Computed values

r²SCAN gives CsOs(PO$_{4}$)$_{2}$ (space group P$\bar{3}$, #147) an Os-site V$_{zz}$ of -2.95 ×10²¹ V/m² and an EFG asymmetry (Os) of 0.45.

r²SCAN+rVV10 gives CsCeAuTe3 (space group Cmcm) an Au-site V$_{zz}$ of -5.21 ×10²¹ V/m² and an EFG asymmetry (Au) of 0.14.

r²SCAN gives Ir$_{2}$PdZn$_{4}$ (space group I4/mmm, #139) an Ir-site V$_{zz}$ of -18.9 ×10²¹ V/m², an EFG asymmetry (Ir) of 0.50, an Ir quadrupolar coupling magnitude of 372 MHz and a highest nuclear quadrupole resonance frequency of iridium of 194 MHz.

r²SCAN predicts that NbMnCoIr (space group Pmmm, #47) has an Ir-site V$_{zz}$ of 13.9 ×10²¹ V/m², an EFG asymmetry (Ir) of 0.61, an Ir quadrupolar coupling magnitude of 275 MHz and a highest nuclear quadrupole resonance frequency of iridium of 146 MHz.

r²SCAN gives HfNi$_{3}$Pt$_{4}$ (space group I4/mmm, #139) a Hf-site V$_{zz}$ of -11.2 ×10²¹ V/m², a Hf quadrupolar coupling magnitude of 915 MHz, a highest nuclear quadrupole resonance frequency of hafnium of 196 MHz, a Pt-site V$_{zz}$ of 9.76 ×10²¹ V/m² and an EFG asymmetry (Pt) of 0.26.

r²SCAN gives Y$_{5}$Rh$_{2}$Au (space group I4/mcm, #140) a Rh-site V$_{zz}$ of -7.15 ×10²¹ V/m², an EFG asymmetry (Rh) of 0.19, an Au-site V$_{zz}$ of -0.40 ×10²¹ V/m², an EFG asymmetry (Au) of 0.00, an Au quadrupolar coupling magnitude of 5.36 MHz and a highest nuclear quadrupole resonance frequency of gold of 2.68 MHz.

r²SCAN gives Ni2AuAl3 (space group P4/mmm) an Au-site V$_{zz}$ of 3.59 ×10²¹ V/m², an EFG asymmetry (Au) of 0.00, an Au quadrupolar coupling magnitude of 47.5 MHz and a highest nuclear quadrupole resonance frequency of gold of 23.8 MHz.

r²SCAN predicts that Sr$_{2}$Pt$_{2}$Sn (space group Immm, #71) has a Pt-site V$_{zz}$ of 28.8 ×10²¹ V/m² and an EFG asymmetry (Pt) of 0.85.

r²SCAN predicts that BiHfIrO$_{6}$ (space group P$\bar{3}$1c, #163) has a Hf-site V$_{zz}$ of 11.5 ×10²¹ V/m².

r²SCAN predicts that Y$_{2}$PtAg$_{3}$ (space group Pmm2, #25) has a Pt-site V$_{zz}$ of 22.9 ×10²¹ V/m² and an EFG asymmetry (Pt) of 0.57.

r²SCAN gives Y$_{2}$AuAl$_{8}$ (space group P4/mmm, #123) an Au-site V$_{zz}$ of 8.83 ×10²¹ V/m², an EFG asymmetry (Au) of 0.00, an Au quadrupolar coupling magnitude of 117 MHz and a highest nuclear quadrupole resonance frequency of gold of 58.4 MHz.

r²SCAN gives TaNiIrPt (space group I$\bar{4}$m2, #119) an Ir-site V$_{zz}$ of 4.53 ×10²¹ V/m², an EFG asymmetry (Ir) of 0.00, an Ir quadrupolar coupling magnitude of 89.3 MHz and a highest nuclear quadrupole resonance frequency of iridium of 44.7 MHz.

r²SCAN gives Ag$_{3}$IrBr$_{2}$F$_{6}$ (space group C2/m, #12) an Ir-site V$_{zz}$ of 27.7 ×10²¹ V/m², an EFG asymmetry (Ir) of 0.56, an Ir quadrupolar coupling magnitude of 546 MHz and a highest nuclear quadrupole resonance frequency of iridium of 287 MHz.

r²SCAN predicts that Sc$_{2}$CoIr (space group P4/mmm, #123) has an Ir-site V$_{zz}$ of -0.49 ×10²¹ V/m², an EFG asymmetry (Ir) of 0.00, an Ir quadrupolar coupling magnitude of 9.67 MHz and a highest nuclear quadrupole resonance frequency of iridium of 4.83 MHz.

r²SCAN predicts that WPt (space group Pmma, #51) has a Pt-site V$_{zz}$ of 11.1 ×10²¹ V/m² and an EFG asymmetry (Pt) of 0.06.

r²SCAN+rVV10 predicts that La$_{5}$RhSb$_{2}$ (space group Pnma, #62) has a Rh-site V$_{zz}$ of -6.15 ×10²¹ V/m², an EFG asymmetry (Rh) of 0.45, a Sb-site V$_{zz}$ of -5.80 ×10²¹ V/m², an EFG asymmetry (Sb) of 0.24, a Sb quadrupolar coupling magnitude of 76.1 MHz and a highest nuclear quadrupole resonance frequency of antimony of 22.6 MHz.